## reaction of adsorbed ZrCl$_4$ with adsorbed SiCl$_3$ to adsorbed ZrCl$_3$ and adsorbed SiCl$_4$ on Si-terminated ZrSi$_2$(021) (axes c < a < b)
rev-vdW-DF2 results
remark: this method missed its lab check; close to its periodic image, so may depend on the cell's size; a lower path, on which other bonds change too, may exist; further bonds break past the saddle
activation barrier from the separately adsorbed reactants: 1.58 eV